| compound | space group | theory | remark | bulk modulus [GPa] | lab value |
|---|---|---|---|---|---|
| ZnPdLa<sub>2</sub>As<sub>2</sub>O<sub>2</sub> | P-4m2, tetragonal | DFT-PBEsol | - | 84 | - |
| Ti2TaSi6 | C222 | DFT-PBEsol | - | 169 | - |
| intermetallic VPd<sub>7</sub> | Fm-3m, cubic | DFT-HSE06 | - | 178 | - |
| beryllium osmium silicide (BeOsSi) | I4mm, tetragonal | N12 | - | 260 | - |
| Ge<sub>2</sub>Sn<sub>2</sub>S<sub>3</sub>Se | R3m, rhombohedral | PET-OMAD-S (machine-learned potential) | - | 44 | - |
| intermetallic SrCd<sub>2</sub>Ag<sub>3</sub> | P6/mmm, hexagonal | DFT-PBEsol | - | 68 | - |
| HfVB2 | Amm2 | DFT-PBEsol | - | 231 | - |
| sodium indium oxide (Na<sub>5</sub>InO<sub>4</sub>) | C2/m, monoclinic | DFT-HSE06 | - | 54 | - |
| BaGe<sub>3</sub>Si | I4mm, tetragonal | PET-MAD-S 1.6 (machine-learned potential) | doubtful: it relaxed to a cell whose proportions differ from the given one's by over 8% | 47 | - |
| intermetallic TaNiCuAl | F-43m, cubic | PET-OMAD-S (machine-learned potential) | - | 174 | - |
| Al<sub>2</sub>SSe<sub>2</sub> | Cm, monoclinic | DFT-PBEsol | - | 32 | - |
| TaV3C2N2 | P3m1 | DFT-PBEsol | - | 321 | - |
| MgB<sub>2</sub>SiN<sub>4</sub> | I-42m, tetragonal | MACE-MPA-0 (machine-learned potential) | - | 227 | - |
| SnZnCu<sub>2</sub>S<sub>2</sub>TeSe | Cm, monoclinic | MACE-MPA-0 (machine-learned potential) | - | 54 | - |
| rhombohedral potassium indium bismuth iodide K2InBiI6 | #148 | PET-MAD-S 1.6+D3(BJ) (machine-learned potential) | - | 14 | - |
| strontium thorium fluoride (SrThF<sub>6</sub>) | Fm-3m, cubic | DFT-PBEsol | - | 47 | - |
| Sr<sub>5</sub>BaO<sub>2</sub>S<sub>4</sub> | Cm, monoclinic | DFT-PBEsol | - | 56 | - |
| GeSiO4 | Cmmm | DFT-r2SCAN | - | 283 | - |
| intermetallic BaAu<sub>2</sub>Sn | R-3m, rhombohedral | DFT-PBEsol | - | 52 | - |
| Hg2Zn3S3Te2 | Cm | PET-OMat-S (machine-learned potential) | - | 49 | - |
| thallium niobium oxide (TlNbO<sub>4</sub>) | Pnc2, orthorhombic | DFT-PBEsol | - | 134 | - |
| Sc<sub>4</sub>NS<sub>3</sub> | Cmmm, orthorhombic | PET-MAD-S 1.6 (machine-learned potential) | - | 110 | - |
| Mg2PtPd | P4/mmm | DFT-PBEsol | - | 121 | - |
| CdMgGe<sub>2</sub>As<sub>4</sub> | I-4, tetragonal | PET-OMat-S (machine-learned potential) | - | 50 | - |
| intermetallic MoPtNi<sub>2</sub> | I4/mmm, tetragonal | DFT-PBEsol | - | 270 | - |
| intermetallic W<sub>5</sub>Pt | Cmmm, orthorhombic | EAM (force field) | doubtful: it relaxed to a cell whose proportions differ from the given one's by over 8% | 273 | - |
| RbKMg2As2 | P4mm | DFT-PBEsol | - | 27 | - |
| lead selenide | P6<sub>3</sub>/mmc, hexagonal | PET-OMAD-S (machine-learned potential) | - | 46 | PbSe (Fm-3m): bulk modulus 50 GPa |
| PtPN | P2<sub>1</sub>3, cubic | MACE-MPA-0 (machine-learned potential) | - | 133 | - |
| calcium magnesium arsenide (CaMg<sub>5</sub>As<sub>4</sub>) | P-3m1, trigonal | DFT-PBEsol | - | 55 | - |
| Zn<sub>2</sub>HgSeTe<sub>2</sub> | Imm2, orthorhombic | HISS | - | 53 | - |
| Ge<sub>4</sub>STe<sub>3</sub> | R-3m, rhombohedral | DFT (LDA) | - | 61 | - |